Formula	Symmetry	Functional	Result
O$_{8}$SrThV$_{2}$	I-4m2	DFT (r2SCAN)	electron mass (in the ab plane) 1.4 m_e; electron mass (along c) 1.3 m_e
DyRb$_{2}$Se$_{4}$Tm	P2/m	r2SCAN+rVV10	electron mass (along b) 0.46 m_e; electron mass (at 2° from a) 0.47 m_e; electron mass (at 2° from the normal to the ab plane) 0.68 m_e
CsIrO$_{8}$S$_{2}$	C2/m	DFT (r2SCAN)	electron mass (along b) 0.63 m_e; electron mass (at 13° from [10−1]) 14 m_e
ordered CsPbBr$_{0.5}$Cl$_{2.5}$	Amm2	r2SCAN+rVV10	electron mass (along a) 0.13 m_e; electron mass (along b) 0.89 m_e; electron mass (along c) 1.1 m_e